DFT results

* A-type La2O3, tungsten interstitial: r²SCAN (remark: the spin is unsure; a lower state may be missing) μ_W in the PAW sphere at defect charge state q = +1 0.74 μ_B
* α-Ga2O3, tungsten interstitial: r²SCAN (remark: the spin is unsure; a lower state may be missing) μ_W in the PAW sphere at defect charge state q = +3 0.87 μ_B, μ_W in the PAW sphere at defect charge state q = +2 1.73 μ_B